At the r2SCAN+rVV10//rev-vdW-DF2 level, the reaction RuF* → Ru* + F* on Ru(0001) precovered with 7.9 SiF per nm² (1.02 nm² cell) (remark: the same calculation in rev-vdW-DF2 missed its lab check on clean surfaces' barriers; the layer has a lower arrangement that the search missed; the barrier may be too high, as the path starts above the reactants' lowest state; counts from the reactant's rearranged layer; the top may be too high, as its layer is in a higher form than the reactant's; the search may have missed a lower arrangement of the layer; a lower path, on which other bonds change too, may exist) shows an activation barrier for the back reaction starting from separately adsorbed products of 1.79 eV and a transition-state energy relative to that on the clean surface, both referenced to the gas phase of 1.27 eV.
According to RPBE//rev-vdW-DF2, the reaction SiH4* + Cl* → SiH3* + HCl* on Rh(111) precovered with 4.0 Cl per nm² (slab cell with a surface area of 1.01 nm²) (remark: an adsorbed state may be short-lived; the saddle has no imaginary mode on a rigid slab; a lower path, on which other bonds change too, may exist; DFT didn't follow the whole path) has an activation barrier for the back reaction starting from separately adsorbed products of 0.78 eV.
At the rev-vdW-DF2 level, the reaction HCOOH* → HCO* + OH* on Mo(110) precovered with 2.7 CH2CHCH2 per nm² (1.12 nm² cell) (remark: this method missed its lab check on clean surfaces' barriers) shows an activation barrier for the back reaction starting from separately adsorbed products of 1.78 eV, a transition-state energy referenced to the vapour-phase reactant of -1.19 eV and a transition-state energy relative to that on the clean surface, both referenced to the gas phase of 0.25 eV.
At the RPBE//rev-vdW-DF2 level, the reaction Si2H6* → 2 SiH3* on Si-terminated tetragonal MoSi2(112) precovered with 7.3 O per nm² (1.24 nm² cell) (remark: the surface itself rearranges; the layer rearranges into a lower form than its reference; the layer has a lower arrangement that the search missed; counts from the reactant's rearranged layer; may include a further rebuilding of the surface; DFT didn't follow the whole path) shows an activation barrier for the back reaction starting from separately adsorbed products of 2.26 eV.